| Compound | Space group | Method | Result |
|---|---|---|---|
| Y2SnS4 | C2/m | r2SCAN+rVV10 | hole mass (at 7° from the normal to the bc plane) 0.38 m_e; hole mass (along b) 0.90 m_e; hole mass (at 7° from c) 0.94 m_e |
| BaSiP₂ | #15 | r2SCAN+rVV10 | hole mass (along b) 1.5 m_e; hole mass (at 4° from a) 1.6 m_e; hole mass (at 4° from the normal to the ab plane) 6.7 m_e |
| ZrCdCs₂S₄ | #70 | r2SCAN+rVV10 | hole mass (along a) 1.7 m_e; hole mass (along b) 5.5 m_e; hole mass (along c) 15 m_e |
| ThH2S | Pmmn | r²SCAN | hole mass (along c) 0.31 m_e; hole mass (along b) 0.91 m_e; hole mass (along a) 2.8 m_e |